Computed values

| Formula | System | Method | Si–I separation for the bond created by the reaction [Å] | Si-I Mayer bond order (bond formed by the reaction) |
|---|---|---|---|---|
| post-reaction complex for the gas-phase ligand metathesis HfHI<sub>3</sub> + SiH<sub>4</sub> → HfH<sub>2</sub>I<sub>2</sub> + SiH<sub>3</sub>I | total electron spin 0 | ωB97X-D3(BJ) | 2.46 | 1.00 |